Calculated properties

CoNi₃H₈ (space group Pm3̄m), (111) facet, non-spin-polarized / PBEsol / specific surface energy 0.76 J/m^2
ScAl₂B₆ (space group P6/mmm) / r²SCAN / bulk modulus B0 199 GPa
V₃NiB₅ (space group Cmcm) / r²SCAN / average volume per atom 8.3 Å3/atom
Cs₂Hg₂CdGeTe₆ (space group C2/c), temperature: 300 / Boltzmann equation in r2SCAN+rVV10 / average phonon linewidth-to-frequency ratio at 300 K from the Boltzmann transport equation with r2SCAN 13.90 %
AlBN2 (space group P2) / a fit to the RPA's screening (on r2SCAN's bands) / screening parameter 1.41 Å⁻¹
zinc-blende BeO / r2SCAN+rVV10 / modulus of rigidity 166 GPa / Young modulus 401 GPa; vs observed: BeO (bromellite, P63mc): shear modulus 162 GPa (isotropic average); BeO (phase not stated): Young's modulus 345 GPa (substrate ceramic with traces of glass)
TiCo₄In₁₁ (space group P2/m) / r²SCAN (remark: the magnetic order is undecided) / magnetic moment per atom 0.00 Bohr magnetons per atom
Li₅SbO₅ (space group C2/m) / r²SCAN / bulk modulus B0 103 GPa
Sr₂LaO₃ (space group C2/m) / r2SCAN+rVV10 / smallest principal value of ħω_p 1.45 eV / intermediate principal plasma energy normalized to the largest 0.63 / α_sol (flat surface) 57 % / T_vis (daylight, 10 nm thick film) 91 % / LSPR quality factor −ε′/ε″ (λ = 633 nm) 1.15 / spectral reflectance at 633 nm 53 %
CsScP₂Se₆ (space group P312) / an independent-particle absorption spectrum (r2SCAN+rVV10, shifted to HSE06's gap) / independent-particle birefringence Δn in the long-wavelength limit 0.306 / difference in optical absorption threshold between polarizations 0.00 eV / n(0) (IPA) 2.31 / high-frequency dielectric constant ε∞ in the independent-particle approximation 5.33 / calculated optical absorption edge minus bandgap 0.11 eV
LiCuFeSnS₄ (space group I4̄) / Meep, on r2SCAN with the gap of HSE06 / wire-grid PER at 193 nm 38.8 dB / transmission of the wire grid at 193 nm 26 %
YSiF (space group P4/nmm) / r²SCAN / magnetic moment per atom 0.00 Bohr magnetons per atom
Mg₄CdZnN₄ (space group P4/mmm) / r²SCAN / enthalpy of formation -0.59 eV per atom
NaAg3In4S8 (space group R-3m) / HSE06 / average volume per atom 20.1 Å3/atom
Tl₄Al₃Ge₃O₁₂Cl (space group P4̄3n), temperature: 300 / Boltzmann equation in PET-MAD, on a structure that the potential relaxed and DFT didn't / wave-like tunneling fraction of κL at 300 K from the Boltzmann transport equation with a machine learning potential 44.04 % / four-phonon scattering fraction for heat-carrying phonons at 300 K (BTE, MLIP) 12.7 % / phonon mean free path at 50% cumulative lattice thermal conductivity at 300 K (BTE, machine-learning potential) 4.0 nm / a-axis lattice thermal conductivity at 300 K (BTE, machine-learned potential) 0.99 W/m-K / bb component of the lattice thermal conductivity tensor at 300 K (BTE with MLIP force constants) 0.99 W/m-K / phonon thermal conductivity along the c axis at 300 K from the BTE with an ML potential 0.99 W/m-K
Sc₂SiS (space group R3̄m) / r²SCAN / magnetic moment per atom 0.00 Bohr magnetons per atom
PbBi₂MgTi₂O₉ (space group Cm) / HSE06 / enthalpy of formation -2.17 eV per atom
WS₂ (space group P6₃/mmc), anion: S / HSE06+D3 / energy change on hydrolysis to give H₂S 0.68 eV per H₂O
Na₂AgCu₃O₆ (space group P1̄) / r2SCAN+U / mass per unit volume 5.43 g cm⁻³ / ΔE vs. competing phases 76 meV atom⁻¹ / total density of states (TDOS) at EF 0.14 per eV per atom
ScB (space group R3̄m), spin-orbit: if heavy / linear response in r2SCAN / total EPC strength 0.30
Li₂CaSn₂Te₄ (space group R3̄m) / r²SCAN / electronic dielectric constant 10.41
InGa₄N₅ (space group I4̄), compare: mixture / LDA against the same mixture relaxed again / formation energy with respect to competing phases (LDA) 0.0 meV atom⁻¹
Ag₂Zr(PO₄)₂ (space group P3̄) / r2SCAN+rVV10 / average volume per atom 14.0 Å3/atom
LiBa2C3F (space group P4/mbm) / HSE06 / calculated direct band gap 1.96 eV